Compound	Space group	Case	Functional	Remark	Result
Nb$_2$PdTe$_6$	C2/m, no. 12	-4.5% uniaxial strain along [010]	rVV10	-	mean density of states in a window of roughly ±0.2 eV centred on E$_F$ 0.258 states/eV per atom; E$_{strained}$ − E$_{unstrained}$ 15.46 meV atom⁻¹; applied uniaxial stress (σ > 0 for tension) -4.189 GPa
Sn$_3$Ge$_2$	Cm, no. 8	+2.4% shear strain between [100] and [010]	r2SCAN meta-GGA	-	mean nearest-neighbour distance 2.801 Å; shortest center-to-vertex distance in the Sn coordination polyhedron 2.805 Å; d$_{max}$ from Sn to its first coordination shell 3.585 Å
ScInCl$_6$	C2, no. 5	-	r2SCAN+D3(BJ)	doubtful	conduction-band effective mass 1.59 mₑ
MgPb$_5$Se$_3$Te$_3$	P3m1, no. 156	-	r2SCAN meta-GGA	-	volume 30.5 A^3/atom
IrNiRh$_4$Zr$_2$	Cmmm, no. 65	-	MACE-MPA-0 (machine-learned potential)	-	bulk modulus B 208 GPa
CoRuSc$_4$	P4/mmm, no. 123	+1.5% biaxial strain in the (001) plane	GGA-PBEsol	-	cell length a 3.196 Å; unit-cell parameter c 11.19 Å; density ρ 4.938 g cm⁻³; mean nearest-neighbour distance 2.705 Å; shortest center-to-vertex distance in the Ru coordination polyhedron 2.720 Å; d$_{max}$ from Ru to its first coordination shell 2.720 Å
MgSr$_4$S$_5$	I4/mmm, no. 139	-	MACE-MPA-0 (machine-learned potential)	-	volume 26.2 A^3/atom
Hg$_3$BeTeSe$_3$	Cm, no. 8	-	r2SCAN meta-GGA	doubtful: it includes the strain energy of another functional's geometry	E$_f$ -0.29 eV/atom
C$_{51}$H$_{33}$Cl$_3$O$_4$S$_4$	P1, no. 1	-	MGGAC	-	conduction-band effective mass 5.85 mₑ
Al7N2P5	I-4m2	on the lattice of Ga7N2P5	GGA-PBEsol	-	calculated band gap 0.83 eV
MoCaF$_6$	Fm$\bar{3}$m, no. 225	-	LAK	doubtful: it includes the strain energy of another functional's geometry	E$_f$ -3.37 eV/atom
Ba$_3$Te$_2$O$_9$	R$\bar{3}$m, no. 166	-	SOGGA11-X	-	calculated band gap 3.49 eV